Formula & Case & Theory & Remark & Core-level Al 2p3/2 binding energy (from the vacuum level of the adsorbate-free surface, calibrated to one measured line) [eV] \\
\hline
hydroxylated α-Al$_2$O$_3$(1$\bar{1}$02) surface with 4.1 terminal and 4.1 bridging OH groups per nm² & surface Al atom (bonded to 5 O, and to Cl of the adsorbate; 1.6 Å below the adsorbate-free surface's top heavy atom) beside reacted SiH2Cl2 (split into ClH2Si (on O) and Cl (on Al)), coverage 0.82 per nm² & PBEsol ΔSCF on r2SCAN+rVV10 geometries & its lab check passed, but had no case like this; its calibration, in a metal, may not carry over; other products may be lower & 78.99 \\